Task: estimate the r2SCAN+D4 result for intermetallic La₃Mg₄Lu (P4/mmm).
Answer: atomic volume 29.6 Å³/atom

Task: estimate the r2SCAN+rVV10 result for C5H4F2OS2 (C2/c) (+0.5% biaxial strain in the (100) plane).
Answer: energy difference ΔE with respect to the unstrained lattice 0.081 meV atom⁻¹ and ⟨σ_∥⟩ (tension positive) 0.164 GPa

Q: What does vdW-DF give for Sn₃S₂Se₂Te₂ (P3m1) (same cell size and shape as Pt₃S₂Se₂Te₂)?
A: The DOS within ~0.2 eV of E_F is 0.278 states/eV per atom.

Task: estimate the vdW-DF3-opt1 result for intermetallic RhCoZnAl (F4̄3m).
Answer: DOS within ~0.2 eV of E_F 0.447 states/eV per atom, mean carrier speed at the Fermi energy 4.851 10⁵ m/s, VRH shear modulus G 92.44 GPa, aggregate Young's modulus Y (VRH) 239.6 GPa, C11 283.4 GPa and C12 151.4 GPa